At the r2SCAN-D4//ωB97X-D3(BJ) level, gaseous WCl2(OH)⁻ (triplet, anion of: dichloro(hydroxo)tungsten) (remark: the singlet is spin-contaminated, so the true gap is probably about twice this; a ground state's spin is unsure) shows an electronic energy of the singlet relative to the triplet of 0.27 eV. According to PBE0-D3(BJ)//ωB97X-D3(BJ), gaseous TaFCl⁺ (triplet, cation of: chlorofluorotantalum) (remark: the singlet is spin-contaminated, so the true gap is probably about twice this) has an electronic energy of the singlet relative to the triplet of 0.22 eV. At the r2SCAN-D4//ωB97X-D3(BJ) level, gaseous NiOBr⁻ (triplet, anion of: bromooxonickel) (remark: the singlet is spin-contaminated, so the true gap is probably about twice this) shows an electronic energy of the singlet relative to the triplet of 0.44 eV. At the r2SCAN-D4//ωB97X-D3(BJ) level, gaseous HfCp2H⁻ (triplet, anion of: bis(cyclopentadienyl)hydridohafnium) (remark: a ground state's spin is unsure; more diffuse functions might bind the anion more) shows an electronic energy of the singlet relative to the triplet of 0.14 eV. At the PBE0-D3(BJ)//ωB97X-D3(BJ) level, gaseous Ru(C2H4) (name: (ethylene)ruthenium) (remark: the singlet is spin-contaminated, so the true gap is probably about twice this) shows an electronic energy of the singlet relative to the triplet of 0.34 eV. According to ωB97M-V//ωB97X-D3(BJ), gaseous FeI(CO)3⁻ (triplet, anion of: tricarbonyliodoiron) (remark: the singlet is spin-contaminated, so the true gap is probably about twice this; a ground state's spin is unsure) has an electronic energy of the singlet relative to the triplet of 0.52 eV. According to r2SCAN-D4//ωB97X-D3(BJ), gaseous PtI3⁺ (triplet, rearranged, cation of: platinum triiodide) (remark: the singlet is spin-contaminated, so the true gap is probably about twice this; a ground state's spin is unsure) has an electronic energy of the singlet relative to the triplet of 0.04 eV. According to r2SCAN-D4//ωB97X-D3(BJ), gaseous Ir(CO)(NH3)⁺ (triplet, cation of: ammine(carbonyl)iridium) (remark: the singlet is spin-contaminated, so the true gap is probably about twice this) has an electronic energy of the singlet relative to the triplet of 0.23 eV. At the PBE0-D3(BJ)//ωB97X-D3(BJ) level, gaseous MoCl4(PMe3) (name: tetrachloro(trimethylphosphine)molybdenum) (remark: the singlet is spin-contaminated, so the true gap is probably about twice this) shows an electronic energy of the singlet relative to the triplet of 0.35 eV. At the r2SCAN-D4//ωB97X-D3(BJ) level, gaseous MoCpMe (name: (cyclopentadienyl)(methyl)molybdenum) (remark: the singlet is spin-contaminated, so the true gap is probably about twice this) shows an electronic energy of the singlet relative to the triplet of 0.24 eV. At the ωB97M-V//ωB97X-D3(BJ) level, gaseous Si(NHMe)⁻ (triplet, anion of: (methylamido)silicon) (remark: a ground state's spin is unsure; the ion is at best metastable) shows an electronic energy of the singlet relative to the triplet of -0.05 eV. At the B2GP-PLYP-D3(BJ)//ωB97X-D3(BJ) level, gaseous SnCp⁻ (triplet, rearranged, anion of: (cyclopentadienyl)tin) (remark: the singlet is spin-contaminated, so the true gap is probably about twice this) shows an electronic energy of the singlet relative to the triplet of 0.22 eV. According to B2GP-PLYP-D3(BJ)//ωB97X-D3(BJ), gaseous PbBr⁻ (triplet, anion of: lead monobromide) (remark: the singlet is spin-contaminated, so the true gap is probably about twice this) has an electronic energy of the singlet relative to the triplet of 0.23 eV. According to B2GP-PLYP-D3(BJ)//ωB97X-D3(BJ), gaseous TiI3⁻ (triplet, anion of: titanium triiodide) (remark: the singlet is spin-contaminated, so the true gap is probably about twice this) has an electronic energy of the singlet relative to the triplet of 0.39 eV. According to ωB97M-V//ωB97X-D3(BJ), gaseous HfCl⁻ (triplet, anion of: hafnium monochloride) (remark: the singlet is spin-contaminated, so the true gap is probably about twice this) has an electronic energy of the singlet relative to the triplet of 0.21 eV. According to r2SCAN-D4//ωB97X-D3(BJ), gaseous SbClBr⁻ (triplet, anion of: bromochloroantimony) (remark: a ground state's spin is unsure) has an electronic energy of the singlet relative to the triplet of 0.14 eV. At the ωB97M-V//ωB97X-D3(BJ) level, gaseous FeCp(SiH3)(CO) (name: carbonyl(cyclopentadienyl)(silyl)iron) (remark: the singlet is spin-contaminated, so the true gap may differ much) shows an electronic energy of the singlet relative to the triplet of 0.39 eV. According to B2GP-PLYP-D3(BJ)//ωB97X-D3(BJ), gaseous NbF2Cl2⁻ (triplet, anion of: dichlorodifluoroniobium) (remark: the singlet is spin-contaminated, so the true gap may differ much; a ground state's spin is unsure) has an electronic energy of the singlet relative to the triplet of 0.10 eV. According to B2GP-PLYP-D3(BJ)//ωB97X-D3(BJ), gaseous RuOF3⁺ (triplet, cation of: trifluorooxoruthenium) (remark: the singlet is spin-contaminated, so the true gap is probably about twice this) has an electronic energy of the singlet relative to the triplet of 0.17 eV. At the PBE0-D3(BJ)//ωB97X-D3(BJ) level, gaseous WMe3⁺ (triplet, cation of: trimethyltungsten) (remark: the singlet is spin-contaminated, so the true gap may differ much; a ground state's spin is unsure) shows an electronic energy of the singlet relative to the triplet of 0.19 eV. According to B2GP-PLYP-D3(BJ)//ωB97X-D3(BJ), gaseous PdOBr⁻ (triplet, anion of: bromooxopalladium) (remark: the singlet is spin-contaminated, so the true gap is probably about twice this) has an electronic energy of the singlet relative to the triplet of 0.85 eV. At the ωB97M-V//ωB97X-D3(BJ) level, gaseous WF2Cl⁺ (triplet, cation of: chlorodifluorotungsten) (remark: the singlet is spin-contaminated, so the true gap may differ much; a ground state's spin is unsure) shows an electronic energy of the singlet relative to the triplet of 0.03 eV. At the B2GP-PLYP-D3(BJ)//ωB97X-D3(BJ) level, gaseous PtF3⁺ (triplet, cation of: platinum trifluoride) (remark: a ground state's spin is unsure) shows an electronic energy of the singlet relative to the triplet of -0.05 eV. According to r2SCAN-D4//ωB97X-D3(BJ), gaseous MoCl3(OMe) (name: trichloro(methoxo)molybdenum) (remark: the singlet is spin-contaminated, so the true gap is probably about twice this) has an electronic energy of the singlet relative to the triplet of 0.38 eV.